DFT results

Calculations on CaNiAl<sub>3</sub> (I4mm, No. 107) with r2SCAN meta-GGA yield a mean atoms-in-molecules (AIM) basin volume for Ca of 13.9 Å³, a mean atoms-in-molecules (AIM) basin volume for Ni of 28.7 Å³ and a mean atoms-in-molecules (AIM) basin volume for Al of 16.5 Å³.